Simulation summary

1. monoclinic ordered Hf$_{0.6}$Ti$_{0.4}$Se$_2$ [C2/m], two-dimensional structure, 2-layer stack: rVV10 vacuum work function 5.48 eV